rev-vdW-DF2 gives the dissociation of adsorbed CH3I into adsorbed CH3 and I on Mo(110) (remark: not checked against measurements) a reaction energy E_rxn, non-interacting separate adsorbates of -2.24 eV.

r²SCAN+rVV10 gives the reaction [C4H9S]* + AlCl3 → Cl* + [C4H9S]AlCl2 at a full inhibitor layer of butanethiol (bound by BuSH → C4H9S* + ½ H2; 5.7 per nm²) on bare Ru(0001) (1.57 nm² cell) (remark: not checked against measurements) an E(adsorbed products) − E(separated reactants) of 0.48 eV.

r²SCAN+rVV10 predicts that the reaction O-H* + Mo(NtBu)2(NMe2)2 → O-Mo(NtBu)2(NMe2)* + HNMe2 (Mo(NtBu)2(NMe2)2 = bis(tert-butylimido)bis(dimethylamido)molybdenum) at a full inhibitor layer of bis(dimethylamino)dimethylsilane (bound by SiMe2(NMe2)2 + H* → SiC4H12N* + C2H7N; 2.1 per nm²) on amorphous SiO2 with 4.1 OH per 100 Å² of surface (1.45 nm² cell) (remark: not checked against measurements; one patch of a glass that a learned potential made; the slab has a lower form) has an E(adsorbed products) − E(separated reactants) of -0.40 eV and an overall energy change of reaction from isolated reactants to isolated products of 0.19 eV.

RPBE//rev-vdW-DF2 predicts that the reaction SiI2N(C(CH3)(NCH3))(CH3)* → SiIN(C(CH3)(NCH3))(CH3)* + I* on Sc/Si-terminated ScSi(010) (axes c < a < b) (remark: not checked against measurements; the program warned about an electronic state) has a reaction energy E_rxn, non-interacting separate adsorbates of -2.10 eV.